First-principles data

PW6B95-D3(BJ)//ωB97X-D3(BJ) gives the product complex (PC) for the ligand exchange InF3(g) + GeH4(g) → InHF2(g) + GeH3F(g) (singlet spin state) (remark: not checked against measurements) a H − H(separated reactants) at 298 K of -111.7 kJ mol⁻¹.
PBE0-D3(BJ)//ωB97X-D3(BJ) gives the reactant complex of the gas-phase abstraction Ru(acac)2(CO)2 + OH → Ru(CH3C(O)CHC(CH2)O)(acac)(CO)2 + H2O (doublet; acac: acetylacetonate) (remark: not checked against measurements) a H − H(separated reactants) at 298 K of -43.2 kJ mol⁻¹.
PBE0-D3(BJ)//ωB97X-D3(BJ) predicts that the reactant complex of the gas-phase ligand exchange Sc(MeCp)3 + Al(CH3)3 → Sc(MeCp)2(CH3) + Al(MeCp)(CH3)2 (singlet spin state) (remark: not checked against measurements) has a H − H(separated reactants) at 298 K of -61.5 kJ mol⁻¹.
PBE0-D3(BJ)//ωB97X-D3(BJ) predicts that the reactant complex of the gas-phase protolysis Al(CH3)2Cl + HN(CH3)2 → Al(N(CH3)2)(CH3)Cl + CH4 (singlet) (remark: not checked against measurements) has a H − H(separated reactants) at 298 K of -133.9 kJ mol⁻¹.
r2SCAN-D4//ωB97X-D3(BJ) predicts that the reactant complex (RC) for the ligand-exchange reaction NbHCl4 + BH3 → NbH2Cl3 + BH2Cl in the gas phase (singlet spin state) (remark: not checked against measurements) has a H − H(separated reactants) at 298 K of -133.9 kJ mol⁻¹.
PW6B95-D3(BJ)//ωB97X-D3(BJ) gives the product complex of the gas-phase ligand exchange MoCp2Cl2 + Si2H6 → MoHCp2Cl + SiH3SiH2Cl (singlet spin state) (remark: not checked against measurements) a H − H(separated reactants) at 298 K of -68.3 kJ mol⁻¹.
PW6B95-D3(BJ)//ωB97X-D3(BJ) predicts that the product complex (PC) for the ligand exchange WH3F3(g) + SiH4(g) → WH4F2(g) + SiH3F(g) (singlet spin state) (remark: not checked against measurements) has a H − H(separated reactants) at 298 K of -2.2 kJ mol⁻¹.
PW6B95-D3(BJ)//ωB97X-D3(BJ) predicts that the reactant adduct in the vapor-phase protolysis step MoOCl4 + PH3 → MoO(PH2)Cl3 + HCl (singlet spin state) (remark: not checked against measurements) has a H − H(separated reactants) at 298 K of -37.9 kJ mol⁻¹.
PW6B95-D3(BJ)//ωB97X-D3(BJ) predicts that the reactant complex of the gas-phase protolysis BBr3 + CH3C(O)OH → BBr2OC(CH3)(O) + HBr (singlet) (remark: not checked against measurements) has a H − H(separated reactants) at 298 K of -59.3 kJ mol⁻¹.
PW6B95-D3(BJ)//ωB97X-D3(BJ) predicts that the product complex of the gas-phase protolysis Mo((CH3)3CN)2(N(CH3)2)2 + CH3CH(CH3)OH → Mo(CH3CH(CH3)O)((CH3)3CN)2(N(CH3)2) + HN(CH3)2 (singlet spin state) (remark: not checked against measurements) has a H − H(separated reactants) at 298 K of -69.9 kJ mol⁻¹.
r2SCAN-D4//ωB97X-D3(BJ) gives the reactant complex of the gas-phase oxidative addition Ru(CH2CHCH2)2 + N2H4 → Ru(CH2CHCH2)2(NH2)2 (singlet) (remark: not checked against measurements) a H − H(separated reactants) at 298 K of -107.9 kJ mol⁻¹.
PW6B95-D3(BJ)//ωB97X-D3(BJ) predicts that the reactant complex of the gas-phase abstraction SiH(N(CH3)2)3 + Cl → Si(N(CH3)2)3 + HCl (spin-1/2 state) (remark: not checked against measurements) has a H − H(separated reactants) at 298 K of -96.6 kJ mol⁻¹.
ωB97M-V//ωB97X-D3(BJ) predicts that the product complex (PC) for ZrF3I + HI → ZrF2I2 + HF (protolysis, gas phase) (singlet spin state) (remark: not checked against measurements) has a H − H(separated reactants) at 298 K of 8.8 kJ mol⁻¹.
PBE0-D3(BJ)//ωB97X-D3(BJ) gives the reactant complex of the gas-phase abstraction Rh(EtCp)(cod) + H → Rh(cyclo[C(CH2CH2)CHCHCHCH])(cod) + H2 (doublet; cod: 1,5-cyclooctadiene) (remark: not checked against measurements) a H − H(separated reactants) at 298 K of -73.0 kJ mol⁻¹.
ωB97M-V//ωB97X-D3(BJ) (ωB97X-V for some structures) gives the reactant complex of the gas-phase protolysis Ni(acac)2 + HN(CH3)2 → Ni(N(CH3)2)(acac) + Hacac (triplet; Hacac: acetylacetone (enol), acac: acetylacetonate) (remark: not checked against measurements; a ground state's spin is unsure) a H − H(separated reactants) at 298 K of -97.4 kJ mol⁻¹.
ωB97M-V//ωB97X-D3(BJ) gives the product complex (PC) for the ligand exchange RhH2Cl(g) + AlH3(g) → RhH3(g) + AlH2Cl(g) (singlet spin state) (remark: not checked against measurements) a H − H(separated reactants) at 298 K of -289.4 kJ mol⁻¹.
PW6B95-D3(BJ)//ωB97X-D3(BJ) predicts that the reactant adduct in the vapor-phase protolysis step Ti(OH)I3 + H2O → Ti(OH)2I2 + HI (singlet spin state) (remark: not checked against measurements; a structure keeps a stray imaginary mode) has a H − H(separated reactants) at 298 K of -36.2 kJ mol⁻¹.
PW6B95-D3(BJ)//ωB97X-D3(BJ) predicts that the reactant complex (RC) for the ligand-exchange reaction TiH2Br2 + AlH3 → TiH3Br + AlH2Br in the gas phase (singlet spin state) (remark: not checked against measurements) has a H − H(separated reactants) at 298 K of -162.3 kJ mol⁻¹.
PBE0-D3(BJ)//ωB97X-D3(BJ) gives the reactant adduct in the vapor-phase protolysis step ScBr3 + PH3 → Sc(PH2)Br2 + HBr (singlet spin state) (remark: not checked against measurements) a H − H(separated reactants) at 298 K of -97.1 kJ mol⁻¹.
r2SCAN-D4//ωB97X-D3(BJ) gives the product complex of the gas-phase protolysis RhCp(CO)2 + CH3CH2OH → Rh(CH3CH2O)(CO)2 + CpH (singlet) (remark: not checked against measurements) a H − H(separated reactants) at 298 K of 56.1 kJ mol⁻¹.
PBE0-D3(BJ)//ωB97X-D3(BJ) predicts that the reactant complex (RC) for the ligand-exchange reaction InF3 + SiH(CH3)3 → InHF2 + SiF(CH3)3 in the gas phase (singlet spin state) (remark: not checked against measurements) has a H − H(separated reactants) at 298 K of -69.6 kJ mol⁻¹.
PW6B95-D3(BJ)//ωB97X-D3(BJ) predicts that the reactant complex of the gas-phase reaction HfCpCl3 + Si(OH)3(Si(OH)3) → Hf(Si(OH)3)Cl3 + Si(OH)3(cyclo[CHCHCHCHCH]) (singlet; second reactant: a molecular model of an oxygen vacancy, which is an Si-Si bond; surface modeled: silica) (remark: not checked against measurements) has a H − H(separated reactants) at 298 K of -109.7 kJ mol⁻¹.
ωB97M-V//ωB97X-D3(BJ) gives an intermediate of the gas-phase ligand exchange Ni(CH2CHCH2)Cp + Al(C2H5)3 → Ni(C2H5)Cp + Al(CH2CHCH2)(C2H5)2 (spin multiplicity 1, containing both the breaking and the forming bonds) (remark: not checked against measurements) a H − H(separated reactants) at 298 K of -15.8 kJ mol⁻¹.
r2SCAN-D4//ωB97X-D3(BJ) gives the reactant complex of the gas-phase protolysis MoO2(acac)2 + HCl → MoO2(acac)Cl + Hacac (singlet; Hacac: acetylacetone (enol), acac: acetylacetonate) (remark: not checked against measurements) a H − H(separated reactants) at 298 K of -34.4 kJ mol⁻¹.
PW6B95-D3(BJ)//ωB97X-D3(BJ) predicts that an intermediate in the gas-phase oxidative addition of SiH2Cl2 to IrCl3 to give IrH(SiHCl2)Cl3 (spin multiplicity 3, containing both old and new bonds) (remark: not checked against measurements; a run didn't converge; strong spin-orbit coupling is left out) has a H − H(separated reactants) at 298 K of -70.4 kJ mol⁻¹.
r2SCAN-D4//ωB97X-D3(BJ) gives the product complex of the gas-phase ligand exchange IrCl3 + Al(C2H5)3 → Ir(C2H5)Cl2 + Al(C2H5)2Cl (triplet) (remark: not checked against measurements; strong spin-orbit coupling is left out) a H − H(separated reactants) at 298 K of -291.0 kJ mol⁻¹.
PBE0-D3(BJ)//ωB97X-D3(BJ) predicts that the reactant complex of the gas-phase abstraction TaH3Cp2 + Cl → TaH2Cp2 + HCl (spin-1/2 state) (remark: not checked against measurements; strong spin-orbit coupling is left out) has a H − H(separated reactants) at 298 K of -40.0 kJ mol⁻¹.
ωB97M-V//ωB97X-D3(BJ) gives the reactant complex of the gas-phase protolysis Hf(N(CH3)2)4 + (CH3)3CNH2 → Hf((CH3)3CNH)(N(CH3)2)3 + HN(CH3)2 (singlet spin state) (remark: not checked against measurements) a H − H(separated reactants) at 298 K of -58.5 kJ mol⁻¹.
PBE0-D3(BJ)//ωB97X-D3(BJ) predicts that the reactant complex of the gas-phase insertion SnCl2 + SiF2 → Sn(SiClF2)Cl (singlet) (remark: not checked against measurements) has a H − H(separated reactants) at 298 K of -48.2 kJ mol⁻¹.
PW6B95-D3(BJ)//ωB97X-D3(BJ) gives the product complex of the gas-phase ligand exchange Ti(N(CH3)2)2Cl2 + Zn(C2H5)2 → Ti(N(CH3)2)2(C2H5)Cl + Zn(C2H5)Cl (singlet) (remark: not checked against measurements) a H − H(separated reactants) at 298 K of -56.4 kJ mol⁻¹.
r2SCAN-D4//ωB97X-D3(BJ) predicts that an intermediate of the gas-phase protolysis WH2Cp2 + PH3 → WH2(PH2)Cp + CpH (S = 0, has the new W–P bond and the W–C bond to be cleaved, lacks the other reacting bonds) (remark: not checked against measurements) has a H − H(separated reactants) at 298 K of 116.0 kJ mol⁻¹.
PBE0-D3(BJ)//ωB97X-D3(BJ) gives the reactant complex of the gas-phase oxidative addition Rh(acac)(CO) + HF → RhH(acac)F(CO) (singlet; acac: acetylacetonate) (remark: not checked against measurements) a H − H(separated reactants) at 298 K of -56.5 kJ mol⁻¹.